Calculated properties

reaction Ru(chd)(CO)3* → Ru(cyclo[CH2CHCHCHCHCH])(CO)3* + H* on Ru(10-15) precovered with 11.8 H per nm², 1.69 nm² cell, chd: 1,3-cyclohexadiene
functional: harmonic transition-state theory on RPBE//rev-vdW-DF2
remark: an adsorbed state may be short-lived; may be too fast, as any rise to the separated fragments isn't counted; the reactant is unbound in this method, so this means little
log₁₀ of the forward rate constant kf (s⁻¹) at 200 °C: 5.7
log₁₀ of the forward rate constant kf (s⁻¹) at 300 °C: 7.2
log₁₀ of the forward rate constant kf (s⁻¹) at 400 °C: 8.2

layered hexagonal (held flat) Al0.75Sc0.25N with Hf on 6.25% of the cation sites and compensating vacancies on 2.08% of the cation sites, clamped to the wurtzite phase's (0001) plane at +2% biaxial strain, one quasi-random Al32Sc12Hf3N48 cell
functional: r²SCAN+rVV10
average Bader charge per Al atom: 2.52 e
average Bader charge per Sc atom: 1.87 e
average Bader charge per Hf atom: 2.34 e
average Bader charge per N atom: -2.29 e

amorphous ternary oxide containing indium and zinc in a mole ratio of 1 to 5, Zn atom (bonded to 4 O at 1.92 to 2.11 Å), quenched structure 4, no defects
functional: r2SCAN meta-GGA
remark: such values missed their lab check; a learned potential made the glass; the sign means little, as η is near 1
electric quadrupole interaction constant C_Q(⁶⁷Zn): 20.4 MHz
asymmetry parameter of the nuclear quadrupole interaction: 0.98

O vacancy near the interface of nitrided SiO2 on 4H-SiC(11-20), 2.0 Å deep in the a-SiO₂ layer measured from interface 1, bonded to 2 Si
functional: TASK
remark: one site in one model; one charge is only metastable; the same calculation in HSE06 missed its lab check
Et − Ev (+2/0), 4H-SiC: -0.45 eV
Et − Ev (+1/0), 4H-SiC: -1.07 eV

c-diindium trioxide, nearest-neighbor Zn_In–V_In pair, at In sites with 6 O neighbors (average 2.18 Å) and 6 O neighbors (average 2.19 Å), spin moment 0 μB in the -2 charge state and 1 μB in the -3 charge state, with the -2 charge state in a metastable structure
functional: DD-r²SCAN
remark: one charge is never the lowest (negative U); the pair isn't bound at some charges
offset ΔQ of the potential energy curve minima for charge states -2 and -3: 7.35 amu^½ Å
largest shift in atomic position between the relaxed -2 and -3 charge states: 1.35 angstrom

reaction Ti(N(CH3)2)3(Cp)* → Ti(CH3NCH2)(N(CH3)2)2(Cp)* + H* on Si-terminated C54-TiSi2(111) precovered with 8.8 Cl per nm², lateral cell area: 1.82 nm²
functional: r²SCAN+rVV10//rev-vdW-DF2
remark: the same calculation in rev-vdW-DF2 missed its lab check on clean surfaces' barriers; the surface itself rearranges; counts from the reactant's rearranged layer; may include a further rebuilding of the surface; only an estimate, as no saddle converged; it binds differently on the clean surface
ETS(covered) − ETS(clean), both relative to the gas phase: -0.28 eV

one H2S molecule on free-standing monolayer h-BN with a ten-atom hole (two fused rings) whose 8 rim atoms each carry one H, the relaxed defect's two sides differ, and one is called the upper
functional: transition-state theory on rev-vdW-DF2 on r²SCAN+rVV10 geometries
remark: not checked against measurements; rough, by a factor of ten or more; no tunnelling
per-pore rate of crossing the membrane barrier as log₁₀(r/s⁻¹), from the free gas at 25 °C and 1 bar: 1.2
per-pore rate of crossing the membrane barrier as log₁₀(r/s⁻¹), from the free gas at 400 °C and 1 bar: 3.7

InAl3As4 [P-43m], Mo on Al's site, an ordered alloy
functional: DD-RSH-CAM
highest stable charge q: 1 e

the gas-phase ligand exchange ScBr3 + SiH(CH3)3 → ScHBr2 + SiBr(CH3)3
functional: CCSD(T)//ωB97X-D3(BJ)
remark: not checked against measurements
heat of reaction ΔH at 298 K: 117.3 kJ mol⁻¹

Ni2Al3 [P-3m1], Ru migration by the vacancy mechanism, on Al's site, paired with a vacancy of Al
functional: r2SCAN meta-GGA
remark: not checked against measurements; activation energies built on it missed their lab check
migration barrier within the (001) plane: 1.44 eV
upper limit on the migration energy for diffusion in all three dimensions: 1.65 eV
maximum saddle-point energy of the dopant-moving jumps, with the lowest dopant–vacancy pair as zero: 1.44 eV

clean Si₀.₅Ge₀.₅(001) (2 × 1), band of the rock of GeH3 bonded to Si (mixed with the motion of the slab's own bonds; 2 modes per cell) at the reacting site after the step GeH4(g) → GeH3* + H* (at the two atoms of one dimer (bare Si and bare Si)), A_cell = 2.5 nm²
functional: DFT (PBEsol)
remark: not checked against measurements; the product may have lower forms
out-of-plane IR intensity per cell: 0.7 km/mol

zinc-blende cadmium(II) telluride, Ru_Cd center, overall spin moment 0 μB when the defect charge is +2, 1 μB when it is +1
functional: r2SCAN meta-GGA
offset ΔQ of the potential energy curve minima for charge states +2 and +1: 4.98 amu^½ Å
largest shift in atomic position between the relaxed +2 and +1 charge states: 0.18 angstrom

reaction Rh(C2H4)2(acac)* → Rh(C2H4)(acac)* + C2H4* on Rh(111) precovered with 23.5 B per nm², 1.57 nm² cell, acac: acetylacetonate
functional: r²SCAN+rVV10//rev-vdW-DF2
remark: the same calculation in rev-vdW-DF2 missed its lab check on clean surfaces' barriers; an adsorbed state may be short-lived; the layer has a lower arrangement that the search missed; the surface itself rearranges; the search may have missed a lower arrangement of the layer; the slab's lower magnetic state isn't used
activation energy (Ea) relative to the adsorbed reactant state: 0.33 eV

GaSb [F-43m], in biaxial tension in (100), equal strains in the plane, free along its normal
functional: r2SCAN meta-GGA
true stress averaged over the two in-plane directions at ε_biax = 0.8%: 0.71 GPa
true stress averaged over the two in-plane directions at ε_biax = 2%: 1.69 GPa
true stress averaged over the two in-plane directions at ε_biax = 4%: 3.13 GPa
true stress averaged over the two in-plane directions at ε_biax = 6%: 4.34 GPa
true stress averaged over the two in-plane directions at ε_biax = 8%: 5.34 GPa
true stress averaged over the two in-plane directions at ε_biax = 10%: 6.13 GPa

amorphous In-Ga-Zn-O (In:Ga:Zn = 1:3:6), O atom (neighbours Ga at 1.85 Å (which has 4 O), Zn at 1.89 Å (2 O), Zn at 1.90 Å (4 O); 3.25 Å from the defect) at an O vacancy with one H 4.0 Å away (charge 0; as H on metal; the missing O was bonded to 1 Ga and 3 Zn; the metals nearest to the vacant site are Zn at 1.6 Å, Zn at 1.7 Å, Zn at 1.8 Å, Zn at 3.5 Å and Zn at 3.5 Å)
functional: LAK on r²SCAN geometries
remark: not checked against measurements; a learned potential made the glass; this form is never the stable one in HSE06
one-third of the trace of the ¹⁷O hyperfine tensor: -52.7 MHz
¹⁷O hyperfine coupling Axx (smallest-magnitude principal value): -43.4 MHz
intermediate-magnitude ¹⁷O A-tensor principal component: -43.7 MHz
¹⁷O hyperfine tensor eigenvalue of greatest magnitude: -70.9 MHz

a bilayer of SnSSe (S-Sn-Se from the bottom) on ZrS2 in AbC CaB stacking, sites lettered from the bottom, anions in capitals, strained to a common lattice
functional: optB86b-vdW
remark: not checked against measurements
ΔV (top vacuum − bottom vacuum): 454.0 mV

silicon (100) surface in the 2×1 reconstruction with one hydrogen atom at each end of every dimer, etch step (*Si)2(*SiH)Si• + FNO(g) → (*Si)2(*SiH)SiF + NO(g) (the dangling bond taking F from FNO), 1.18 nm² slab model
functional: r²SCAN+rVV10
remark: this method missed its lab check on barriers; no saddle was found; semilocal DFT tends to lower or remove radicals' barriers
activation barrier with respect to the path's initial configuration: 0.00 eV

inward diffusion of N at the ferromagnetic Co(0001) surface, the most weakly bound atom of an adsorbed layer of 4.2 N atoms/nm² (2 per cell), with the others left on the surface, from its most stable site up to 2.15 Å deep to that 2.15 to 4.3 Å deep
functional: r²SCAN+rVV10 on rescaled rev-vdW-DF2 geometries
remark: not checked against measurements
effective barrier for the overall process, ZPE not included: 1.60 eV

rutile TiO2 [P42/mnm], Ta on Ti's site, net spin 0 μB at charge +1 and 1 μB at charge 0
functional: HISS
remark: depends on the cell's size; such values missed their lab check
vertical optical ionization energy, electron to the conduction band, initial charge state 0: 1.84 eV

SiC [P63mc], Mg on Si's site at the Si core of the basal 90° Shockley partial, 4H polytype, Burgers vector 1/3⟨1-100⟩, line along ⟨11-20⟩, glide plane (0001), core structure: glide set, with the single-period reconstruction, one defect per 12.3 Å of line
functional: r2SCAN meta-GGA
remark: this method missed its lab check in Si; the clean core has a lower form, which was corrected for
Eb to the dislocation (Eb > 0 attractive), EF − E_VBM = 0.51 eV: 2.89 eV
Eb to the dislocation (Eb > 0 attractive), EF − E_VBM = 2.07 eV: 1.00 eV

amorphous InGaZnO₄ surface model (OH coverage = 6.9 nm⁻²), band of the bend of OH bonded to Ga and In (mixed with the bend of OH bonded to two Zn; the 3rd highest in wavenumber of 3 such; one mode per cell) at the reacting site after the step O-H* + AlMe3 → O-AlMe2* + CH4, A_cell = 1.2 nm²
functional: DFT (PBEsol)
remark: not checked against measurements; one small patch, and a learned potential made the glass; the product may have lower forms; rough, from few k-points
in-plane infrared intensity Ix + Iy per cell: 75 km/mol

hydroxylated bixbyite Y2O3(111), with 3.1 bridging OH per nm², reaction OH* + MeOH → OMe* + H2O (surface group's replacement), 1.94 nm² cell
functional: r²SCAN+rVV10
remark: not checked against measurements; the product isn't quite the equation's
energy barrier relative to the adsorbed reactants: 0.38 eV
energy of the activated complex with the isolated reactants taken as zero: -0.77 eV
reverse barrier from the adsorbed products: 0.33 eV
overall energy barrier including desorption (largest rise from any state to a subsequent one): 1.13 eV

amorphous In-Ga-Zn oxide (In:Ga:Zn = 3:2:1), O atom (bonded to 3 In; to 4 In without the defect; 3.94 Å from the defect) at interstitial H (charge +1; as a hydroxyl; nearest metals Ga at 2.5 Å, In at 2.7 Å, Zn at 2.8 Å, Ga at 3.1 Å and In at 3.1 Å)
functional: r2SCAN meta-GGA
remark: not checked against measurements; a learned potential made the glass; includes a lasting rearrangement of the glass; without the cell's charged background, about 0.2 eV higher per unit of positive charge; with the core hole its sign may differ
O 1s BE shift (initial state only) vs. mean O BE of the defect-free film: -0.61 eV
initial-state oxygen 1s core-electron binding energy minus that of the same atom without the defect: -0.40 eV

hexagonal lanthanum sesquioxide, Cr_La center, charge -1, spin 2, about C1 symmetry, nucleus: Cr with 4 O at 2.00 to 2.11 Å, part of the defect and with the most spin
functional: DD-PBE0 on HSE06 geometries
remark: transition-metal guests' couplings missed their lab check; the orbital term is left out, and may be large
Fermi contact hyperfine coupling of ⁵³Cr: 1.46 MHz
anisotropic hyperfine constant b of ⁵³Cr (A∥ = a + 2b): -4.07 MHz

the reaction SiH3N(CH3)2* → SiH2N(CH3)2* + H* on Si-terminated tetragonal MoSi2(112) precovered with 14.5 F per nm², 1.24 nm² cell
functional: harmonic transition-state theory on optB88-vdW//rev-vdW-DF2
remark: the same calculation in rev-vdW-DF2 missed its lab check on clean surfaces' barriers; the layer has a lower arrangement that the search missed; the barrier may be too high, as the path starts above the reactants' lowest state; the surface itself rearranges; the layer rearranges into a higher form than its reference, and a lower one may exist; may include a further rebuilding of the surface; may be too fast, as any rise to the separated fragments isn't counted
log10 γ (reaction probability per gas-phase collision with the surface, no blocking by the layer, 300 °C): -8.3

amorphous ternary oxide containing indium and zinc in a mole ratio of 5 to 1, In atom (bonded to 6 O at 2.16 to 2.24 Å), quenched structure 7, no defects
functional: r2SCAN meta-GGA
remark: such values missed their lab check, which had only other elements; a learned potential made the glass
C_Q (e²qQ/h) of ¹¹⁵In: -131 MHz
asymmetry parameter of the nuclear quadrupole interaction: 0.58

bare wurtzite ZnO(10-10), Cl atom (bonded to 2 Zn of the surface) of reacted HCl (split into Cl (on Zn) and H (on O)), coverage 0.75 per nm²
functional: r²SCAN on r²SCAN+rVV10 geometries
remark: other products may be lower
atoms-in-molecules (AIM) charge on Cl in the ground state: -0.62 e
final-state partial charge on Cl from Bader analysis, including the charge of the core hole: 0.06 e
Bader electrons gained by the adsorbate upon core-hole creation (overestimates the charge transfer): 0.31

O vacancy close to the Al₀.₂₅Ga₀.₇₅N(0001)/Al₂O₃ interface, Ga-face (0001) Al₀.₂₅Ga₀.₇₅N/a-Al₂O₃ interface 1, site 3.1 Å into the Al₂O₃, bonded to 3 Al
functional: r2SCAN meta-GGA
remark: one site in one model; not converged with the cell's size; a lower structure may be missing; the same calculation in HSE06 missed its lab check
thermodynamic charge transition level ε(+2/0) referenced to the Al₀.₂₅Ga₀.₇₅N valence band maximum: 2.47 eV

IrF6 adsorbed on Ir(100)
functional: r²SCAN+rVV10//rev-vdW-DF2
remark: the same calculation in rev-vdW-DF2 missed its lab check
Ead (negative = bound): -2.87 eV
ΔEf (vs. Ir(s), HF(g), H₂(g)): 3.03 eV

aqueous oxidation of the Si-Si bond of Si(NH2)3-SiH3 (a cluster model of silicon-rich nitride) by H2O2, 3 additional explicit water molecules, 1 M etchant, stepwise oxidation
functional: r²SCAN-D4/SMD//B3LYP-D4
remark: this method missed its lab check
G(reactant complex) − G(separated reactants) at 25 °C: 3.4 kJ mol⁻¹
free energy of the Si–O bond-forming transition state TS1 relative to the isolated reactants at 25 °C: 39.0 kJ mol⁻¹
relative Gibbs energy of the intermediate adduct (25 °C, separated reactants taken as zero): -21.6 kJ mol⁻¹
G_rel of TS2 (Si–O formation, Si–Si and O–O scission, 25 °C, zero at isolated reactants): -14.7 kJ mol⁻¹
ΔG of the product complex vs. separated reactants (25 °C): -583.3 kJ mol⁻¹

amorphous In-Zn oxide (In:Zn = 1:2), O atom (neighbours Zn at 1.96 Å (which has 4 O), Zn at 2.09 Å (4 O), In at 2.19 Å (6 O), In at 2.21 Å (6 O)), defect-free, quenched sample 3, 1 eV broadening, energy scale calibrated to ZnO's measured peak
functional: r²SCAN with a full core hole
remark: not checked against measurements; a learned potential made the glass
cross section at the 1st of 2 maxima in the O K-edge NEXAFS spectrum: 1.21 Mb
O K-edge XANES peak height (absolute cross section, 2nd of 2 peaks): 0.65 Mb

P42/nmc-phase Hf₀.₅Zr₀.₅O₂ whose cation sites are 6.25% La and whose anion sites are 3.12% H, fully relaxed, single Hf₁₅Zr₁₅La₂O₆₂H₂ SQS
functional: r2SCAN meta-GGA
remark: the same calculation in r2SCAN+rVV10 missed its lab check; the tetragonal cell is distorted, and is tetragonal only on average; linear only in small fields
one third of the trace of the static dielectric tensor at fixed strain: 54.0
lowest principal low-frequency permittivity at constant strain, electronic plus ionic: 22.0
middle eigenvalue of the static dielectric tensor at fixed strain: 59.3
largest principal static εr at constant strain: 80.8